First-principles data

As measured, MoC (phase not stated) has a Debye temperature of 620 K. We ran GGA-PBEsol on gamma-molybdenum monocarbide and found that its Debye characteristic temperature from elastic data is 824.9 K.